First-principles data

Formula, Symmetry, Method, Remark, Magnetic moment [μB per atom]
HfLi2TeO6, R3, r2SCAN+rVV10, -, 0.00
Hf2AlO3, P21/m, r²SCAN, -, 0.00
CdSrRb2I6, I4/m, r2SCAN+rVV10, -, 0.00
Mg19C2N8TeS2, P63/mmc, r²SCAN, -, 0.00
NiAuO5N, P63/m, r2SCAN+rVV10, -, 0.00
HfInGa2, Cmcm, r²SCAN, -, 0.00
HfNi2O5, P1, r2SCAN+U, -, 0.25
AlCu3O6, P2/m, r²SCAN, the magnetic order is undecided, 0.05
AgLi2O2, Immm, r²SCAN, -, 0.00
WLaSr3N5, Cmcm, r²SCAN, -, 0.00
Cu2MgAs2, P-3m1, r2SCAN+rVV10, -, 0.00
SrFe2ScAsO3, I4mm, r2SCANh, -, 0.00
YBiCo2Se5, Cm, r2SCAN+rVV10, -, 0.00
aluminum phosphate, R3c, r²SCAN, -, 0.00
YMoSbO7, R-3, r2SCAN+rVV10, -, 0.00
WScP2, P21/c, r2SCAN+rVV10, -, 0.00